Calculated properties

At the optB88-vdW//rev-vdW-DF2 level, the reaction Ru(EtCp)(dmpd)* → Ru(cyclo[C(CHCH3)CHCHCHCH])(dmpd)* + H* on Ru(0001) precovered with 3.8 NH per nm² (1.59 nm² cell, dmpd: 2,4-dimethylpentadienyl) (remark: the same calculation in rev-vdW-DF2 missed its lab check on clean surfaces' barriers) shows a barrier height from the adsorbed reactant to the transition state of 0.72 eV and a transition-state destabilization relative to the clean surface, both energies referenced to the gas (positive = less stable) of 0.83 eV.
At the optB88-vdW//rev-vdW-DF2 level, the surface reaction CHC_ads → CH_ads + C_ads over Mo(111) (remark: the same calculation in rev-vdW-DF2 missed its lab check) shows a barrier height from the adsorbed reactant to the transition state of 1.25 eV.